First-principles data

- a single Co adatom on Ta(110) with Si in a quarter of its top layer: r2SCAN+rVV10 (remark: probably depends on the cell's size; the added element's arrangement is assumed) adatom–Ta bond length (shortest) at the lowest-barrier diffusion transition state 2.37 angstrom, Δz from the clean surface's topmost atom, at the saddle point of the hop with the lowest activation energy 1.88 angstrom, atoms-in-molecules (AIM) charge at the saddle point of the minimum-barrier hop -0.38 e, absolute Hirshfeld spin moment of the adatom at the saddle point of the easiest hop 1.94 μB
- I/InP(110) with 5.4 I atoms nm⁻² adsorbed on the originally clean surface, reaction 1/2 I2(g) → I(surface), 1.47 nm² cell: RPBE//r2SCAN+rVV10 (remark: r2SCAN+rVV10 missed its lab check on metals; a rebuilt layer, which a real surface needn't reach) average ΔE of reaction over the coverage range from zero to the present coverage -0.86 eV, mean differential reaction energy over the coverage step from 4.1 per nm² to this coverage -0.74 eV
- solid Ru(C9H5F3N3)2(CO)2 (C9H5F3N3 has SMILES FC(F)(F)c1cc(-c2ccccn2)[n-]n1), molecular crystal, space group Pbca, 8 formula units per primitive cell: r2SCAN-D4//rev-vdW-DF2 (remark: the same calculation in rev-vdW-DF2 missed its lab check on differences between like compounds) static sublimation energy without vibrational contributions 167.2 kJ mol⁻¹, Δ_subH at 298 K (approximated by static Δ_subE − 2RT) 162.3 kJ mol⁻¹, D4 vdW part of the vibrationless sublimation energy 97.5 kJ mol⁻¹
- monoclinic zirconium dioxide (#14), complex of an yttrium atom occupying a zirconium lattice site and a carbon atom occupying an oxygen lattice site (Y_Zr–C_O), charge 0, spin 1/2, on the O site with 3 Zr at a mean 2.09 Å, about C1 symmetry, nucleus: Y with 6 O at 2.17 to 2.36 Å and 1 C at 2.87 Å, part of the defect, 2.87 Å from the atom with the most spin: r2SCAN on HSE06 geometries spin-up minus spin-down electron count in the atom's Voronoi cell 0.001 electrons